Computed values

formula; space group; case; functional; remark; substitutional energy [eV]
cubic Ta3Mn; Pm-3n; tungsten-for-tantalum substitution (WTa), 1/24 substitution; HSE; doubtful: it includes the strain energy of another functional's geometry; -0.06
Ti10Si7; P-31m; Al substituting for Si (12-fold site), 1 in 14; r²SCAN+D3(BJ)-ATM; -; 1.26
AgAl5; P-3m1; Pb substituting for Al (site 1 of 3), 1 in 20; HSE; -; 1.53
tetragonal Sr2Ca2SbBiO; I4mm; arsenic-for-bismuth substitution (AsBi), 1/5 substitution; PET-OMat-S (machine-learned potential); -; -0.59
monoclinic MgY2HfO6; P21/c; phosphorus-for-oxygen substitution (PO) (site 3 of 3), 1/24 substitution; TM; doubtful: it includes the strain energy of another functional's geometry; 8.16
UNi4Zn; F-43m; Co substituting for Ni, 1 in 16; optPBE-vdW; -; 0.18
monoclinic strontium dialuminate (SrAl4O7); C2/c; manganese-for-aluminum substitution (MnAl) (site 1 of 2), 1/8 substitution; GGA-PBEsol; -; 4.20
tetragonal Mg2WRh3; P4/mmm; gold-for-rhodium substitution (AuRh) (next to 8 Mg and 4 Rh), 1/12 substitution; BEEF-vdW; -; -0.28
TiPd2; I4/mmm; Ge substituting for Pd, 1 in 18; SevenNet-0 (machine-learned potential); -; -0.01
monoclinic Ag2HgSnSTe3; Cm; germanium-for-tin substitution (GeSn), 1/4 substitution; r²SCAN+rVV10; -; 0.39
monoclinic TiMo2S3Se3; Cm; bismuth-for-sulfur substitution (BiS) (next to 1 Mo and 2 Ti), 1/9 substitution; SCAN+rVV10; doubtful: it includes the strain energy of another functional's geometry; 2.51
monoclinic Ga2Al2NP3; Pm; tin-for-aluminum substitution (SnAl) (site 1 of 4), 1/8 substitution; MS1; doubtful: it includes the strain energy of another functional's geometry; 2.58
hexagonal RuIr3; P-6m2; copper-for-iridium substitution (CuIr) (next to 12 Ir), 1/27 substitution; r²SCAN+SOC; doubtful; 0.22
tetragonal Ru2NiCu; P4/mmm; lithium-for-copper substitution (LiCu), 1/9 substitution; WC; doubtful: it includes the strain energy of another functional's geometry; -0.11
rhombohedral Cs5AuAs2; R-3m; nickel-for-gold substitution (NiAu), 1/4 substitution; PET-OMat-S (machine-learned potential); -; 1.45
monoclinic In4Al3P2As5; Cm; silicon-for-arsenic substitution (SiAs) (site 1 of 5), 1/15 substitution; GGA-PBEsol; -; 1.75
S; P3221; Pb substituting for S, 1 in 54; GGA-PBEsol; -; -0.12
rhombohedral magnesium cyanamide (MgCN2); R-3m; sodium-for-magnesium substitution (NaMg), 1/16 substitution; r²SCAN; -; 3.04
cubic Ca3Ru4Ge4; I-43m; zinc-for-germanium substitution (ZnGe), 1/12 substitution; BEEF-vdW; doubtful: it includes the strain energy of another functional's geometry; 1.41
trigonal SbSe; P-3m1; chlorine-for-selenium substitution (ClSe) (site 3 of 3), 1/24 substitution; MACE-MPA-0+D3(BJ) (machine-learned potential); -; -0.25
orthorhombic Sn3Ge8Si; Pmm2; indium-for-tin substitution (InSn) (next to 2 Si and 2 Sn), 1/12 substitution; HSE; -; 0.13
tetragonal ScZrRh2; P4/mmm; tungsten-for-scandium substitution (WSc), 1/8 substitution; GGA-PBEsol; -; 2.60
GeBi4Te7; P-3m1; iridium incorporated on the bismuth sublattice (site 2 of 2), 1 in 12; r²SCAN+rVV10; -; 0.96
orthorhombic Sr4PdZn3; Pmm2; gallium-for-zinc substitution (GaZn) (site 3 of 3), 1/12 substitution; r²SCAN; -; -0.51